Compound  Space group  System  Method  Remark  Result
Si₂H₆(ads) on HfSi(210) (Si-term., b < c < a)  -  -  r²SCAN+rVV10//rev-vdW-DF2  the same calculation in rev-vdW-DF2 missed its lab check; an adsorbate has partly split  E_ads (negative if bound) -2.17 eV; ΔE_form (ref. SiH₄(g) and H₂(g)) -2.05 eV
hydroxylated monoclinic HfO₂(001) surface (7.6 bridging OH/nm²)  -  surface O atom (bonded to 2 Hf, and to Sn of the adsorbate; 0.1 Å below the adsorbate-free surface's top heavy atom) beside reacted Sn(NMe2)4 (turned into C8H25N4Sn (with H from the slab, on Hf and O)), surface coverage 0.95 nm⁻²  r²SCAN+rVV10  other products may be lower  interatomic distance between bonded O and Hf atoms 2.08 Å; interatomic distance of the O-Sn bond (substrate to adsorbate) 2.13 Å
reaction Co(EtCp)2* → Co(cyclo[C(CHCH3)CHCHCHCH])(EtCp)* + H* on Co(0001)  -  -  harmonic transition-state theory on r²SCAN+rVV10//rev-vdW-DF2  the same calculation in rev-vdW-DF2 missed its lab check on barriers; its magnetic state may differ from rev-vdW-DF2's; an adsorbate's ring lies on the surface, and has nearly left its metal  log10 of the reverse rate constant in s⁻¹ at 300 °C, per site at unit coverages -0.7
InP  F-43m  ordered alloy with Sn on 1 of 8 In sites, neutral In7SnP8 cell of symmetry F-43m  RPBE  -  mean a-axis lattice parameter in terms of the host cell 6.057 Å
ordered Hf₀.₅Zr₀.₅O₂  #7  lanthanum substituting for zirconium adjacent to an oxygen vacancy, 1Hf+2Zr-coordinated O site (mean 2.11 Å), net spin polarization 1 μB in the 0 charge state and 0 μB in the -1 charge state  DFT-r2SCAN  this method missed its lab check  trap level E_t − E_v (0/-) 3.80 eV; trap depth E_c − E_t (0/-) 0.67 eV
monoclinic ZrO₂  #14  rhodium substituting for zirconium, charge +2, spin 3/2, about C1 symmetry, nucleus: O with 4 Zr at 2.16 to 2.32 Å, 4.81 Å from the atom with the most spin  DD-PBE0 on HSE06 geometries  a lower, rearranged state exists  isotropic part of the ¹⁷O hyperfine tensor -1.79 MHz; A_dip(¹⁷O) (A∥ = A_iso + 2A_dip) -1.56 MHz; ¹⁷O NQCC -0.75 MHz; Voronoi spin population of the atom 0.024 electrons
GaAs  -  interstitial tantalum, N↑ − N↓ equivalent to 3 μB at q = +2 and 2 μB at q = +1  HSE06 + one-dimensional multiphonon theory  from an extrapolated curve; other routes probably dominate; such values missed their lab check badly, and real capture can be far faster  direct MPE electron capture cross section at 300 K (initial charge +2) 3.6e-16 cm²; direct MPE electron capture cross section at 150 K (initial charge +2) 6.3e-17 cm²; direct MPE electron capture cross section at 450 K (initial charge +2) 6.7e-16 cm²; C_n (300 K, direct multiphonon capture, defect charge q = +2 before capture) 1.7e-08 cm³/s; E_a of the electron capture cross section around 300 K, defect initially in charge state +2 0.05 eV
F-43m AlAs containing 6.8×10²⁰ cm⁻³ of Zn_Al defects (3.12% of Al sites)  -  regularly spaced neutral dopants, constrained to the pristine r2SCAN cell, no SO coupling  DFT-r2SCAN  not checked against measurements  scattering potential of the dopant for valence band holes (product of cell volume and r.m.s. matrix element, wave vector change 0.55 Å⁻¹, 0.17 eV from the band edge) 63 eV Å³
c-BN  -  cobalt substituting for boron, neutral defect with 2 unpaired electrons, concentration 1 × 10²⁰ cm⁻³  r²SCAN + T-matrix and Boltzmann transport  this method missed its lab check; leaves out scattering by the defect's spin or reorientation; rough, as its electronic state depends on the k-points; the force constants are rough  reduction in lattice thermal conductivity at 300 K 65 %; 300 K thermal resistivity rise due to defects 2.3 m K/kW
a-SiO₂ surface, OH coverage 4.1 nm⁻²  -  etch step (*O)3SiF + HF(g) + NH3(g) → (*O)2SiF2 + *OH + NH3(g) (HF breaking the Si-O back bond, with NH3 as the proton's relay), starting geometry around one Si atom: Si-F bond of 1.59 Å, Si-O bonds of 1.60, 1.63 and 1.63 Å, in a cell of 1.45 nm²  transition-state theory on RPBE//r²SCAN+rVV10  r2SCAN+rVV10 missed its lab check on barriers; one patch of a glass that a learned potential made; one site of one small amorphous model; the reference surface relaxed to a lower form; the surface is metastable, as it has a lower form; this method's largest rise lies between other states  lg(k/s⁻¹) at 25 °C, reactant already adsorbed 1.0; lg(k/s⁻¹) at 250 °C, reactant already adsorbed 6.2; lg(k/s⁻¹) at 600 °C, reactant already adsorbed 9.1
conversion of adsorbed RuCl₂(CO)₃ and adsorbed AlH₃ into adsorbed RuCl(CO)₃ and adsorbed AlH₃Cl on Al/Ru-terminated RuAl(110)  -  -  optB88-vdW//rev-vdW-DF2  this method puts whole depositions too far uphill  reaction energy at infinite separation of the adsorbed species -0.35 eV
amorphous Ga-Zn oxide (Ga:Zn = 1:2)  -  Zn atom (bonded to 4 O; 2.55 Å from the defect) at interstitial H (charge +1; as a hydroxyl; nearest metals Ga at 2.4 Å, Zn at 2.5 Å, Zn at 2.5 Å, Zn at 2.7 Å and Zn at 2.7 Å)  DFT-r2SCAN  such values missed their lab check; a learned potential made the glass; includes a lasting rearrangement of the glass  ⁶⁷Zn quadrupole coupling C_Q (eQV_zz/h) 24.2 MHz; EFG asymmetry parameter η 0.23
gaseous Mo(SiF2I)I3  -  -  ωB97X-D3(BJ)  -  net dipole moment 3.05 D
Sc replacing one Ni atom in the topmost atomic layer of the Ni-terminated (100) surface of δ-Ni₂Si  -  crystal axes b, a, c in order of increasing length  rev-vdW-DF2  -  vertical position of Sc above the clean surface's outermost atoms 0.53 Å; off-site displacement of Sc 0.55 Å; nearest-neighbor Sc–Si distance 2.65 Å; nearest-neighbor Sc–Ni distance 2.70 Å; Sc Bader charge 1.36 e; maximum relaxation distance of any host atom 0.33 Å
single S-for-Si substitution 0.7 Å under the mixed Si–Ti termination of TiSi(210)  -  cell axes ordered b < c < a  RPBE on rescaled rev-vdW-DF2 geometries  the same calculation in rev-vdW-DF2 missed its lab check on pure metals  reaction energy for substituting S for Si, consuming H₂S(g) and releasing H₂(g) and Si(s) 0.01 eV; segregation energy E_seg with respect to the same type of site at a depth of 5.0 Å (negative if this site is favoured) -0.72 eV
amorphous Ga-Zn oxide (Ga:Zn = 1:5)  -  Zn atom (neighbours O at 1.94, 1.94 and 2.05 Å; H at 1.62 Å; nearest metal Zn at 2.93 Å; 1.62 Å from the defect) at an O vacancy holding one H (charge -1; as H on metal; the missing O was bonded to 5 Zn; nearest metals Zn at 2.0 Å, Zn at 2.0 Å, Zn at 2.2 Å, Zn at 2.4 Å and Zn at 2.5 Å)  DFT-r2SCAN  such values missed their lab check; a learned potential made the glass; it may ionize in a larger cell; metals trap two of the electrons, and in HSE06 such forms are almost never as stable as charge +1  ⁶⁷Zn quadrupole coupling C_Q (eQV_zz/h) 20.0 MHz; EFG asymmetry parameter η 0.36
amorphous In-Ga oxide (In:Ga = 1:1)  -  hydroxyl's H at interstitial H (charge +1)  DFT-r2SCAN  such values missed their lab check, which had only other elements; a learned potential made the glass; some sites include a lasting rearrangement of the glass  mean absolute value of C_Q(H-2) over the 5 sites where its O neighbour is bonded to 3 In 0.233 MHz; site-averaged ²H NMR quadrupolar coupling magnitude C_Q (9 sites whose oxygen is bonded to 1 indium and 1 gallium neighbours) 0.212 MHz
B diffusion along the Σ5(310)[001] STGB in fcc Rh  -  -  RPBE  the same calculation in r2SCAN missed its lab check  solute segregation energy from the preferred site in bulk rhodium (negative for binding) -0.92 eV
elementary step CF₃CCHC(CF₂)O* → CF₂CCHC(CF₂)O* + F* on the Al/Cu-terminated θ-CuAl₂(101) surface  -  -  rev-vdW-DF2  this method missed its lab check  activation energy from the adsorbed reactant 0.23 eV
AlAs (F-43m) at 6.25% C occupancy of the Al site (1.4×10²¹ C atoms per cm³)  -  regularly spaced neutral dopants, constrained to the pristine r2SCAN cell, no SO coupling  TASK on r²SCAN geometries  not checked against measurements  theoretical ⟨E⟩ − E_v of the minority-spin impurity band in the bandgap 1.78 eV; theoretical lower edge of the minority-spin impurity band in the gap relative to the VBM 1.52 eV; theoretical top of the minority-spin in-gap impurity band relative to the VBM 1.88 eV; occupation of the minority-spin impurity band in the band gap 4 %; C character of the minority-spin in-gap impurity band 25 %; percentage of the dopant-induced minority-spin band in the gap residing on the atoms next to carbon 44 %
zircon-type HfSiO₄  -  antisite silicon on the hafnium sublattice adjacent to an oxygen vacancy, energetically preferred configuration in each charge state  DD-r²SCAN  not checked against measurements  lowest principal elastic dipole moment at charge 0 (positive sign: defect expands the lattice) -24.0 eV; second-largest principal component of the elastic dipole tensor for charge state 0 (positive if the defect expands the lattice) -11.6 eV; P_1 in the 0 charge state (elastic dipole principal values ordered P_1 ≥ P_2 ≥ P_3, positive for dilatation of the crystal) 0.3 eV
F₂ on clean Pd(111)  -  coverage 0.95 per nm², reacted: split into 2 × F (on Pd), 1 F-F bond opened  r²SCAN+rVV10  this method missed its lab check  reactive chemisorption energy, gas-phase reference (negative = exothermic) -4.90 eV
amorphous ternary oxide containing gallium and zinc in a mole ratio of 5 to 1  -  Ga atom (bonded to 5 O at 1.87 to 2.03 Å), quenched sample no. 4, free of defects  r²SCAN with semicore states  such values missed their lab check; a learned potential made the glass  quadrupole interaction constant C_Q of the ⁷¹Ga nucleus -22.5 MHz
cluster of 6 Cu atoms on the bare IrO₂(110) surface  -  unreacted adsorbed state  r²SCAN+rVV10  this method missed its lab check; the program warned about an electronic state; the thin slab distorts  relative energy of the upright or heaped isomer with respect to the flat-lying isomer 0.73 eV